Calculated properties

Q: What does r2SCAN on HSE06 geometries give for substitutional C on the N site in wurtzite AlN (charge 0, spin 1/2, about Cs symmetry, nucleus: Al with 3 N at 1.87 to 1.92 Å and 1 C at 1.95 Å, 1.95 Å from the atom with the most spin, mean of 2 alike) (remark: the isotropic part lacks core polarization)?
A: The ²⁷Al isotropic hyperfine coupling constant is -8.68 MHz and the b(²⁷Al) = (A_∥ − A_iso)/2 is 5.21 MHz.

Task: estimate the r2SCAN on HSE06 geometries result for Si on Al's site next to a vacancy of Al in alpha-Al2O3 (space group R-3c) (charge +1, spin 3/2, about C3 symmetry, nucleus: Al with 6 O at 1.82 to 2.00 Å, 1.93 Å from the atom with the most spin, mean of 3 alike) (remark: the ground state is unsure; the isotropic part lacks core polarization).
Answer: ²⁷Al isotropic hyperfine coupling constant -7.32 MHz and b(²⁷Al) = (A_∥ − A_iso)/2 0.38 MHz